| crystal | symmetry | functional | result |
|---|---|---|---|
| V6Ga2Al | P-1 | r2SCAN | ρλ figure of merit along the worst transport axis 19.7 ×10⁻¹⁶ Ω m² |
| Ba2Pd6SiAs | R-3m | r2SCAN | ρλ figure of merit along the worst transport axis 32.0 ×10⁻¹⁶ Ω m² |
| Ti5Co4Ga | P4/mmm | r2SCAN | ρλ figure of merit along the worst transport axis 37.9 ×10⁻¹⁶ Ω m²; transport spin polarization 51 % |
| Ba2Al2Si3 | C2/m | r2SCAN | ρλ figure of merit along the worst transport axis 106 ×10⁻¹⁶ Ω m² |
| Y3MgAu3In2 | Amm2 | r2SCAN | ρλ figure of merit along the worst transport axis 46.6 ×10⁻¹⁶ Ω m² |
| Ni5SiSb | P4/mmm | r2SCAN | ρλ figure of merit along the worst transport axis 14.1 ×10⁻¹⁶ Ω m² |
| Mn6AlSi | P4/mmm | r2SCAN | ρλ figure of merit along the worst transport axis 19.9 ×10⁻¹⁶ Ω m²; transport spin polarization -54 % |
| VRh2Zn | Pmmm | r2SCAN | ρλ figure of merit along the worst transport axis 27.1 ×10⁻¹⁶ Ω m² |